Calculated properties

CdBa4Te5 (I4/mmm, no. 139)
functional: vdW-DF2
ΔE_f: -1.5 eV per atom

Li3PTeSe3 (Cm, no. 8), +1.5% biaxial strain parallel to (100), zero out-of-plane strain
functional: DFT (PBEsol)
total (electronic + ionic) dielectric constant: 11

PbCoFeCr (F-43m, no. 216), same cell size and shape as CrFeCoGe
functional: DFT (PBEsol)
density of states N(E) averaged over approximately E_F ± 0.2 eV: 0.716 states/eV per atom
mean carrier speed at the Fermi energy: 1.682 10⁵ m/s
spin polarization P close to the Fermi level: 90.07 %
largest atomic spin magnetic moment: 1.732 μB

Ti4Al2O11 (P-1, no. 2)
functional: r²SCAN+D3(BJ)
calculated direct band gap: 3.048 eV

InAgAt4 (I-4, no. 82), +0.8% biaxial strain parallel to (001)
functional: r2SCAN meta-GGA
cell volume per atom: 47 Å^3/atom

GaKO2 (P63/mmc, no. 194)
functional: r2SCAN meta-GGA
theoretical density: 4.857 g/cc
average nearest-neighbor distance: 2.188 Å
lattice parameter along the a axis: 3.044 Å
lattice constant c: 12.00 Å
average of the 6 shortest interatomic distances from the Ga site: 2.038 Å
observed: GaKO2 (Pbca): density = 3.78 g/cm³

ZnBa4 (I4/m, no. 87)
functional: HSEsol
density of states N(E) averaged over approximately E_F ± 0.2 eV: 0.948 states/eV per atom

Cs3F2Br (P-3m1, no. 164)
functional: DFT (PBEsol)
average electron effective mass: 0.39 m₀

FeScBa2O6 (Fm-3m, no. 225)
functional: LAK
remark: not the ground state
largest atomic spin magnetic moment: 2.732 μB

Mo4TaNb3 (P4/mmm, no. 123)
functional: MACE-MPA-0 (machine-learned potential)
cell volume per atom: 17 Å^3/atom

AgInAu2Sr2 (P1, no. 1)
functional: r2SCAN meta-GGA
cell volume per atom: 26 Å^3/atom

Bi2Ca2Ba (P-3m1, no. 164)
functional: PET-OMAD-S (machine-learned potential)
G_VRH: 14.91 GPa
Hill-averaged Young's modulus: 37.82 GPa
C11: 47.01 GPa
C12: 19.32 GPa
C13: 20.72 GPa
C33: 32.82 GPa